crystal & system & functional & remark & result \\
\hline
amorphous In-Ga-Zn-O (In:Ga:Zn = 1:1:2) & O atom (bonded to 2 In and 2 Zn; 3.17 Å from the defect) at an O vacancy (charge 0; the missing O was bonded to 2 In and 2 Zn; nearest metals Zn at 1.7 Å, In at 1.8 Å, In at 2.5 Å, Zn at 2.6 Å and Zn at 3.5 Å) & LAK on r2SCAN geometries & such values missed their lab check; a learned potential made the glass; the sign means little, as η is near 1 & ¹⁷O quadrupolar coupling constant C_Q -0.90 MHz \\
amorphous InGaZnO$_{4}$ quenched at 270 K/ps & O atom (bonded to 1 In and 2 Ga; 2.92 Å from the defect) at an O vacancy holding one H (charge +1; as H on metal; the missing O was bonded to 2 In and 1 Ga; nearest metals Ga at 1.9 Å, In at 2.3 Å, In at 2.6 Å, Zn at 2.8 Å and In at 3.1 Å) & HSE06 on r2SCAN geometries & such values missed their lab check; a learned potential made the glass & ¹⁷O quadrupolar coupling constant C_Q 4.64 MHz \\
amorphous In-Ga-Zn oxide (In:Ga:Zn = 10:1:1) & O atom (neighbours In at 2.06 Å (which has 4 O), In at 2.20 Å (6 O), In at 2.20 Å (6 O), In at 2.42 Å (5 O); 2.83 Å from the defect) at an O vacancy (charge 0; the missing O was bonded to 2 In and 1 Ga; nearest metals Ga at 1.8 Å, In at 2.1 Å, In at 2.6 Å, In at 3.1 Å and In at 3.2 Å) & r2SCAN meta-GGA & such values missed their lab check; a learned potential made the glass; it may ionize in a larger cell & ¹⁷O quadrupolar coupling constant C_Q -2.54 MHz; asymmetry parameter η of the electric field gradient tensor 0.28 \\
amorphous In-Ga-Zn-O (In:Ga:Zn = 2:1:2) & O atom (neighbours Zn at 2.02 Å (which has 3 O), In at 2.19 Å (6 O), In at 2.22 Å (5 O), In at 2.24 Å (6 O); 3.19 Å from the defect) at interstitial H (charge -1; as H on metal; nearest metals Zn at 1.6 Å, Ga at 1.8 Å, In at 3.0 Å, Zn at 3.5 Å and In at 3.5 Å) & HSE06 on r2SCAN geometries & such values missed their lab check; a learned potential made the glass; usually not the lowest form at this charge; includes a lasting rearrangement of the glass & ¹⁷O quadrupolar coupling constant C_Q 2.00 MHz; asymmetry parameter η of the electric field gradient tensor 0.79 \\
amorphous In-Ga-Zn oxide (In:Ga:Zn = 3:1:2) & O atom (bonded to 2 In and 1 Ga; to 2 In, 1 Ga and 1 Zn without the defect; 2.55 Å from the defect) at an O vacancy (charge +2; the missing O was bonded to 2 In, 1 Ga and 1 Zn; nearest metals In at 2.1 Å, In at 2.3 Å, Ga at 2.4 Å, Zn at 2.9 Å and Ga at 3.3 Å) & LAK on r2SCAN geometries & such values missed their lab check; a learned potential made the glass; includes a lasting rearrangement of the glass & ¹⁷O quadrupolar coupling constant C_Q -2.84 MHz \\
amorphous In-Ga-Zn-O (In:Ga:Zn = 5:1:6) & O atom (bonded to 1 In and 3 Zn; 3.49 Å from the defect) (the higher in coupling of 2 such) at an O vacancy holding one H (charge -1; as H on metal; the missing O was bonded to 2 In and 2 Zn; nearest metals Zn at 1.8 Å, In at 2.0 Å, Zn at 2.3 Å, In at 2.7 Å and In at 3.7 Å) & LAK on r2SCAN geometries & such values missed their lab check; a learned potential made the glass; it may ionize in a larger cell; metals trap two of the electrons, and in HSE06 such forms are almost never as stable as charge +1 & ¹⁷O quadrupolar coupling constant C_Q 2.62 MHz \\
amorphous oxide of Ga and Zn in the atomic ratio 1:2 & O atom (bonded to 4 Zn; 3.46 Å from the defect) at an O vacancy holding two H (charge +2; as one H on metal and a hydroxyl; the missing O was bonded to 1 Ga and 3 Zn; nearest metals Ga at 1.9 Å, Zn at 1.9 Å, Zn at 2.1 Å, Zn at 2.8 Å and Zn at 3.3 Å) & LAK on r2SCAN geometries & such values missed their lab check; a learned potential made the glass & ¹⁷O quadrupolar coupling constant C_Q 4.24 MHz \\
amorphous In-Ga oxide (In:Ga = 1:2) & O atom (bonded to 2 In and 2 Ga at 2.00 to 2.20 Å), defect-free, quenched sample 1 & LAK on r2SCAN geometries & such values missed their lab check; a learned potential made the glass & ¹⁷O quadrupolar coupling constant C_Q -1.59 MHz \\
amorphous In-Ga-Zn oxide (In:Ga:Zn = 3:1:1) & O atom (bonded to 2 In and 1 Ga at 1.87 to 2.17 Å), defect-free, quenched sample 3 & r2SCAN meta-GGA & such values missed their lab check; a learned potential made the glass & ¹⁷O quadrupolar coupling constant C_Q 4.87 MHz; asymmetry parameter η of the electric field gradient tensor 0.39 \\
amorphous In-Ga-Zn oxide (In:Ga:Zn = 2:2:1) & O atom (of a hydroxyl; neighbours Ga at 2.08 Å (which has 5 O), In at 2.23 Å (6 O), In at 2.33 Å (5 O); H at 0.973 Å; 0.97 Å from the defect) at interstitial H (charge +1; as a hydroxyl; nearest metals Ga at 2.5 Å, In at 2.7 Å, Ga at 2.8 Å, Zn at 2.8 Å and In at 2.9 Å) & HSE06 on r2SCAN geometries & such values missed their lab check; a learned potential made the glass & ¹⁷O quadrupolar coupling constant C_Q -6.58 MHz; asymmetry parameter η of the electric field gradient tensor 0.16 \\
amorphous-phase Ga$_{2}$O$_{3}$ & O atom (bonded to 4 Ga; to 3 Ga without the defect; 2.63 Å from the defect) at an O vacancy holding one H (charge -1; as H on metal; the missing O was bonded to 3 Ga; nearest metals Ga at 1.6 Å, Ga at 1.6 Å, Ga at 2.1 Å, Ga at 3.3 Å and Ga at 3.4 Å) & LAK on r2SCAN geometries & such values missed their lab check; a learned potential made the glass; metals trap two of the electrons, and in HSE06 such forms are almost never as stable as charge +1 & ¹⁷O quadrupolar coupling constant C_Q -3.02 MHz \\
amorphous-phase In$_{2}$O$_{3}$ & O atom (bonded to 4 In at 2.15 to 2.34 Å), melt-quench model no. 1, without defects & LAK on r2SCAN geometries & such values missed their lab check; a learned potential made the glass & ¹⁷O quadrupolar coupling constant C_Q 4.40 MHz \\